Calculated properties

1. gas-phase oxidative addition IrCp + CH3OH → IrH(CH3O)Cp: transition-state theory with Eckart tunneling on CCSD(T)//ωB97X-D3(BJ) (remark: the same calculation in ωB97M-V missed its lab check on rates; needs a change of spin, so may be far slower; another path, which needs no crossing of spins, may set the rate; overstated, as the saddle lies below the reactants; may be far slower at low pressure; strong spin-orbit coupling is left out; its basis overbinds saddles with such heavy atoms, so the barrier is probably too low) log10 of the rate constant in cm³ molecule⁻¹ s⁻¹ (100 °C, singlet path, high-pressure limit) -9.4, log10 of the rate constant in cm³ molecule⁻¹ s⁻¹ (200 °C, singlet path, high-pressure limit) -9.3, log10 of the rate constant in cm³ molecule⁻¹ s⁻¹ (300 °C, singlet path, high-pressure limit) -9.3, log10 of the rate constant in cm³ molecule⁻¹ s⁻¹ (400 °C, singlet path, high-pressure limit) -9.3
2. gas-phase proton-transfer reaction Ga(C₂H₅)(OH)₂ + H₂O → Ga(OH)₃ + C₂H₆: transition-state theory with Eckart tunneling on ωB97M-V//ωB97X-D3(BJ) (remark: this method missed its lab check on rates) log10 of the rate constant in cm³ molecule⁻¹ s⁻¹ (100 °C, high-pressure limit) -23.1, log10 of the rate constant in cm³ molecule⁻¹ s⁻¹ (200 °C, high-pressure limit) -21.1, log10 of the rate constant in cm³ molecule⁻¹ s⁻¹ (300 °C, high-pressure limit) -19.8, log10 of the rate constant in cm³ molecule⁻¹ s⁻¹ (400 °C, high-pressure limit) -18.8
3. the gas-phase protolysis Ru(acac)3 + HI → Ru(acac)2I + Hacac, Hacac: acetylacetone (enol), acac: acetylacetonate: transition-state theory with Eckart tunneling on PBE0-D3(BJ)//ωB97X-D3(BJ) (remark: the same calculation in ωB97M-V missed its lab check on rates) log10 of the rate constant in cm³ molecule⁻¹ s⁻¹ (100 °C, high-pressure limit) -22.3, log10 of the rate constant in cm³ molecule⁻¹ s⁻¹ (200 °C, high-pressure limit) -20.6, log10 of the rate constant in cm³ molecule⁻¹ s⁻¹ (300 °C, high-pressure limit) -19.5, log10 of the rate constant in cm³ molecule⁻¹ s⁻¹ (400 °C, high-pressure limit) -18.7
4. gas-phase proton-transfer reaction SiH₂IOH + H₂O → SiH₂(OH)₂ + HI: transition-state theory with Eckart tunneling on PBE0-D3(BJ)//ωB97X-D3(BJ) (remark: the same calculation in ωB97M-V missed its lab check on rates) log10 of the rate constant in cm³ molecule⁻¹ s⁻¹ (100 °C, high-pressure limit) -20.3, log10 of the rate constant in cm³ molecule⁻¹ s⁻¹ (200 °C, high-pressure limit) -18.9, log10 of the rate constant in cm³ molecule⁻¹ s⁻¹ (300 °C, high-pressure limit) -18.0, log10 of the rate constant in cm³ molecule⁻¹ s⁻¹ (400 °C, high-pressure limit) -17.3
5. gas-phase silylation reaction VCl₄ + Si₂Cl₆ → V(SiCl₃)Cl₃ + SiCl₄: transition-state theory with Eckart tunneling on ωB97M-V//ωB97X-D3(BJ) (remark: not checked against measurements) log10 of the rate constant in cm³ molecule⁻¹ s⁻¹ (100 °C, high-pressure limit) -47.0, log10 of the rate constant in cm³ molecule⁻¹ s⁻¹ (200 °C, high-pressure limit) -40.3, log10 of the rate constant in cm³ molecule⁻¹ s⁻¹ (300 °C, high-pressure limit) -35.9, log10 of the rate constant in cm³ molecule⁻¹ s⁻¹ (400 °C, high-pressure limit) -32.7
6. gas-phase silylation reaction TaBr₅ + Si₂Cl₆ → Ta(SiCl₃)Br₄ + SiBrCl₃: transition-state theory with Eckart tunneling on r²SCAN-D4//ωB97X-D3(BJ) (remark: not checked against measurements) log10 of the rate constant in cm³ molecule⁻¹ s⁻¹ (100 °C, high-pressure limit) -42.8, log10 of the rate constant in cm³ molecule⁻¹ s⁻¹ (200 °C, high-pressure limit) -37.2, log10 of the rate constant in cm³ molecule⁻¹ s⁻¹ (300 °C, high-pressure limit) -33.5, log10 of the rate constant in cm³ molecule⁻¹ s⁻¹ (400 °C, high-pressure limit) -30.9
7. the gas-phase ligand exchange Pt(MeCp)(CH3)3 + SiH(CH3)3 → PtH(MeCp)(CH3)2 + Si(CH3)4: transition-state theory with Eckart tunneling on ωB97M-V//ωB97X-D3(BJ) (remark: not checked against measurements; part of the path wasn't followed, so the barrier may be higher; a far lower saddle may exist; another path may be far faster) log10 of the rate constant in cm³ molecule⁻¹ s⁻¹ (100 °C, high-pressure limit) -41.9, log10 of the rate constant in cm³ molecule⁻¹ s⁻¹ (200 °C, high-pressure limit) -36.5, log10 of the rate constant in cm³ molecule⁻¹ s⁻¹ (300 °C, high-pressure limit) -32.9, log10 of the rate constant in cm³ molecule⁻¹ s⁻¹ (400 °C, high-pressure limit) -30.4
8. protonolysis reaction Ti(CH₃)Cl₃ + HN(CH₃)₂ → Ti(N(CH₃)₂)Cl₃ + CH₄ in the gas phase: transition-state theory with Eckart tunneling on CCSD(T)//ωB97X-D3(BJ) (remark: the same calculation in ωB97M-V missed its lab check on rates; its basis overbinds saddles with such heavy atoms, so the barrier is probably too low) log10 of the rate constant in cm³ molecule⁻¹ s⁻¹ (100 °C, high-pressure limit) -21.2, log10 of the rate constant in cm³ molecule⁻¹ s⁻¹ (200 °C, high-pressure limit) -20.1, log10 of the rate constant in cm³ molecule⁻¹ s⁻¹ (300 °C, high-pressure limit) -19.2, log10 of the rate constant in cm³ molecule⁻¹ s⁻¹ (400 °C, high-pressure limit) -18.5
9. gas-phase proton-transfer reaction TaCl₅ + PH₃ → Ta(PH₂)Cl₄ + HCl: transition-state theory with Eckart tunneling on PBE0-D3(BJ)//ωB97X-D3(BJ) (remark: the same calculation in ωB97M-V missed its lab check on rates) log10 of the rate constant in cm³ molecule⁻¹ s⁻¹ (100 °C, high-pressure limit) -24.4, log10 of the rate constant in cm³ molecule⁻¹ s⁻¹ (200 °C, high-pressure limit) -22.1, log10 of the rate constant in cm³ molecule⁻¹ s⁻¹ (300 °C, high-pressure limit) -20.5, log10 of the rate constant in cm³ molecule⁻¹ s⁻¹ (400 °C, high-pressure limit) -19.3
10. gas-phase abstraction Rh(MeCp)(chd) + O → Rh(cyclo[CH2CHCHCHCHCH])(MeCp) + OH, chd: 1,3-cyclohexadiene: transition-state theory with Eckart tunneling on ωB97M-V//ωB97X-D3(BJ) (remark: not checked against measurements; in ωB97M-V at 300 °C it's limited by collisions, so only an upper bound; overstated, as the saddle lies below the reactants; the pair may be trapped as a complex) log10 of the rate constant in cm³ molecule⁻¹ s⁻¹ (100 °C, high-pressure limit) -9.2, log10 of the rate constant in cm³ molecule⁻¹ s⁻¹ (200 °C, high-pressure limit) -9.2, log10 of the rate constant in cm³ molecule⁻¹ s⁻¹ (300 °C, high-pressure limit) -9.2, log10 of the rate constant in cm³ molecule⁻¹ s⁻¹ (400 °C, high-pressure limit) -9.1
11. gas-phase protolysis MoCp2Cl2 + HCOOH → Mo(HCOO)Cp2Cl + HCl: transition-state theory with Eckart tunneling on ωB97M-V//ωB97X-D3(BJ) (remark: this method missed its lab check on rates; spin-contaminated) log10 of the rate constant in cm³ molecule⁻¹ s⁻¹ (100 °C, high-pressure limit) -26.1, log10 of the rate constant in cm³ molecule⁻¹ s⁻¹ (200 °C, high-pressure limit) -23.8, log10 of the rate constant in cm³ molecule⁻¹ s⁻¹ (300 °C, high-pressure limit) -22.3, log10 of the rate constant in cm³ molecule⁻¹ s⁻¹ (400 °C, high-pressure limit) -21.2
12. the gas-phase protolysis Nb(NH2)2Cl3 + NH3 → Nb(NH2)3Cl2 + HCl: transition-state theory with Eckart tunneling on CCSD(T)//ωB97X-D3(BJ) (remark: the same calculation in ωB97M-V missed its lab check on rates; its basis overbinds saddles with such heavy atoms, so the barrier is probably too low) log10 of the rate constant in cm³ molecule⁻¹ s⁻¹ (100 °C, high-pressure limit) -19.0, log10 of the rate constant in cm³ molecule⁻¹ s⁻¹ (200 °C, high-pressure limit) -17.9, log10 of the rate constant in cm³ molecule⁻¹ s⁻¹ (300 °C, high-pressure limit) -17.2, log10 of the rate constant in cm³ molecule⁻¹ s⁻¹ (400 °C, high-pressure limit) -16.6
13. Ta(N(CH₃)₂)5(g) + CH₃OH(g) → Ta(N(CH₃)₂)4(CH₃O)(g) + HN(CH₃)₂(g): transition-state theory with Eckart tunneling on PBE0-D3(BJ)//ωB97X-D3(BJ) (remark: the same calculation in ωB97M-V missed its lab check on rates; overstated, as the saddle lies below the reactants) log10 of the rate constant in cm³ molecule⁻¹ s⁻¹ (100 °C, high-pressure limit) -14.2, log10 of the rate constant in cm³ molecule⁻¹ s⁻¹ (200 °C, high-pressure limit) -14.5, log10 of the rate constant in cm³ molecule⁻¹ s⁻¹ (300 °C, high-pressure limit) -14.6, log10 of the rate constant in cm³ molecule⁻¹ s⁻¹ (400 °C, high-pressure limit) -14.7
14. gas-phase proton-transfer reaction Hf(CH₃O)₄ + N₂H₄ → Hf(NH₂NH)(CH₃O)₃ + CH₃OH: transition-state theory with Eckart tunneling on PW6B95-D3(BJ)//ωB97X-D3(BJ) (remark: the same calculation in ωB97M-V missed its lab check on rates) log10 of the rate constant in cm³ molecule⁻¹ s⁻¹ (100 °C, high-pressure limit) -16.6, log10 of the rate constant in cm³ molecule⁻¹ s⁻¹ (200 °C, high-pressure limit) -16.1, log10 of the rate constant in cm³ molecule⁻¹ s⁻¹ (300 °C, high-pressure limit) -15.6, log10 of the rate constant in cm³ molecule⁻¹ s⁻¹ (400 °C, high-pressure limit) -15.3
15. gas-phase reaction in which PH₃ adds oxidatively to the acetylacetonato complex Ir(acac)(CO)₂ to produce IrH(acac)(PH₂)(CO)₂, acac: acetylacetonate: transition-state theory with Eckart tunneling on ωB97M-V//ωB97X-D3(BJ) (remark: this method missed its lab check on rates; may be far slower at low pressure) log10 of the rate constant in cm³ molecule⁻¹ s⁻¹ (100 °C, high-pressure limit) -25.7, log10 of the rate constant in cm³ molecule⁻¹ s⁻¹ (200 °C, high-pressure limit) -23.1, log10 of the rate constant in cm³ molecule⁻¹ s⁻¹ (300 °C, high-pressure limit) -21.3, log10 of the rate constant in cm³ molecule⁻¹ s⁻¹ (400 °C, high-pressure limit) -20.1
16. abstraction reaction Ti(CH₃)Cl₃ + NH₂ → Ti(CH₂)Cl₃ + NH₃ in the gas phase: transition-state theory with Eckart tunneling on ωB97M-V//ωB97X-D3(BJ) (remark: not checked against measurements) log10 of the rate constant in cm³ molecule⁻¹ s⁻¹ (100 °C, high-pressure limit) -16.2, log10 of the rate constant in cm³ molecule⁻¹ s⁻¹ (200 °C, high-pressure limit) -15.6, log10 of the rate constant in cm³ molecule⁻¹ s⁻¹ (300 °C, high-pressure limit) -15.2, log10 of the rate constant in cm³ molecule⁻¹ s⁻¹ (400 °C, high-pressure limit) -14.8